Computed values

With rev-vdW-DF2, we obtain for Ru(CH3NC(CH3)NCH2)(Me-amd)(CO)2 adsorbed on Ru(10-11) (Me-amd: N,N'-dimethylacetamidinate) a shortest Ru_ads–Ru_surf distance of 2.79 Å, a nearest surface Ru distance from adsorbate C of 2.01 Å, a nearest surface Ru distance from adsorbate N of 2.06 Å, a longest Ru–N bond in the adsorbed species of 2.11 Å, a longest C–N bond in the adsorbed species of 1.48 Å and a d$_{max}$(C-C) within the adsorbate of 1.53 Å.
Calculations on solute Cu atoms in titanium mononitride in Fm$\bar{3}$m (rich limits set by the pure elements or spontaneous vacancies, ignoring other compounds) with PBEsol on r2SCAN geometries (remark: not checked against measurements) yield an equilibrium interstitial diffusion activation energy Q in the Ti-rich limit, measured from its lowest-energy site of 5.50 eV and an equilibrium interstitial diffusion activation energy Q in the N-rich limit, measured from its lowest-energy site of 7.68 eV.
With a collision-limit estimate on r2SCAN-D4//PBE0-D3(BJ), we obtain for the gas-phase reaction InH2Cl → InH2 + Cl (remark: not checked against measurements) a log₁₀ of the upper-bound high-pressure-limit rate coefficient in s⁻¹ at 200 °C of -28.8, a log₁₀ of the upper-bound high-pressure-limit rate coefficient in s⁻¹ at 300 °C of -21.0 and a log₁₀ of the upper-bound high-pressure-limit rate coefficient in s⁻¹ at 400 °C of -15.5.
Calculations on the reaction O-H* + Mo(NtBu)2(NMe2)2 → O-Mo(NtBu)2(NMe2)* + HNMe2 (Mo(NtBu)2(NMe2)2 = bis(tert-butylimido)bis(dimethylamido)molybdenum) at a full inhibitor layer of bis(dimethylamino)dimethylsilane (bound by SiMe2(NMe2)2 + H* → SiC4H12N* + C2H7N; 1.8 per nm²) on amorphous Al$_2$O$_3$ surface with an OH density of 7.2 nm⁻² (1.11 nm² cell) with rev-vdW-DF2//r2SCAN+rVV10 (remark: not checked against measurements; one patch of a glass that a learned potential made; the separated products may be too high; the slab has a lower form) yield a reaction energy from the separated reactants to the separated products of 0.45 eV.
With PBEsol ΔSCF on HSE06 geometries, we obtain for a Si atom (bonded to 4 O at 1.59 to 1.62 Å; 4.5 Å into the amorphous SiO2 from the interface at the Si face (0001) of 4H-SiC) in a stack of SiO$_2$ on the polar planes of SiC (4H polytype) (remark: atoms' shifts narrowly missed their lab check; one small model of the interface; the frozen core made Si's shifts 12% too large in test molecules; includes this model's interface dipole) a Si 2p binding energy shift relative to the average inside the 4H-SiC of 2.16 eV, an initial-state part of the Si 2p XPS chemical shift, measured from the mean peak position inside the 4H-SiC of 0.61 eV and a final-state screening component of the Si 2p XPS shift from the mean line in the bulk-like region of the 4H-SiC of 1.55 eV.
Calculations on the inversion domain boundary of the type IDB* on (10-10) in BN in P63mc with DFT (r2SCAN) (remark: not checked against measurements) yield a fault energy per unit area of 814 mJ/m².
With harmonic transition-state theory on optB88-vdW//rev-vdW-DF2, we obtain for the surface dissociation step AlClF* + * → AlF* + Cl* on Al/Ni-terminated NiAl(110) (remark: the same calculation in rev-vdW-DF2 missed its lab check on barriers; the saddle has no imaginary mode on a rigid slab) a log₁₀ of the forward rate constant k$_f$ (s⁻¹) at 200 °C of 5.7, a log₁₀ of the forward rate constant k$_f$ (s⁻¹) at 300 °C of 7.0, a log₁₀ of the forward rate constant k$_f$ (s⁻¹) at 400 °C of 7.8 and a log10(k$_{rev}$/s⁻¹) at 300 °C, per site at unit coverages of 12.1.
With r2SCAN+rVV10, we obtain for S adsorbed on clean Cu(111), coverage 13.7 nm⁻² (0.66 nm² cell) (remark: a rebuilt layer, which a real surface needn't reach) a mean QTAIM (Bader) atomic charge in the starting surface, surface Cu subsequently bonded to 1 added S of 0.02 e, a final-state mean Bader charge of surface copper bonded to 1 added S of 0.13 e, a mean d(Cu–Cu) of intact back bonds, pre-modification, surface Cu receiving 1 added S of 2.515 Å and a ⟨d(Cu–Cu)⟩ of the intact back bonds after modification for surface Cu bonded to 1 of the added S atoms of 2.532 Å.